DFT results

- CaLaPd (Cmcm): GGA-PBEsol bulk modulus K 36 GPa
- PoSe2 (C2/m): r2SCAN+D3(BJ) volumetric mass density 6.922 g/cm3, mean NN distance 2.584 Å, average bond length from Po to its 2 closest atoms 2.906 Å
- Sb2Te2O7 (C2/m): BEEF-vdW calculated band-gap energy 2.49 eV
- InAl5N4P2 (P3m1): r²SCAN formation energy from the elements -0.91 eV/atom
- GeS2 (P21/c): SevenNet-l3i5+D3(BJ) (machine-learned potential) formation energy from the elements -0.41 eV/atom; vs measured: GeS2 (phase not stated): formation enthalpy = -125.4 kJ/mol (298 K)
- Ba2LaAu (P4/mmm): r²SCAN mean atomic volume 40.9 A^3/atom
- BeZnSi2Sb3P (P1): HSE conduction-band effective mass 0.40 m_e
- Mg3CdHgSeTe4 (Cm): PET-OMAD-S (machine-learned potential) transverse sound velocity v_t of the polycrystalline aggregate 1.499 km s⁻¹, θ_D^el 157.7 K
- MgGa2SeS2Te (P1): r²SCAN (remark: without LO-TO splitting) top zone-centre optical mode 337 cm^-1
- W2VS3Se3 (Cm): LDA electronic DOS in a window of about ±0.2 eV centered on the Fermi energy 0.393 states/eV per atom
- Ca2Au2PSb (P3m1), at 3 GPa: HSEsol+SOC mean atomic volume 21.3 A^3/atom
- Mg2Zn2STe3 (Pmm2): r²SCAN mean atomic volume 28.4 A^3/atom
- AlBN2 (Pm), +1% uniaxial strain along [100]: rVV10 calculated E_g^dir 2.924 eV
- Cs2KRbAu2P2 (Pm), at 8 GPa: GW (G0W0 from r2SCAN) calculated E_g^dir 1.367 eV
- Sc2ZnAl (Fm-3m): HSE calculated band-gap energy 0.00 eV
- Mg2ZnS3 (P63/mcm), on the lattice of Mg2ZnSe3: HSE calculated E_g^dir 3.049 eV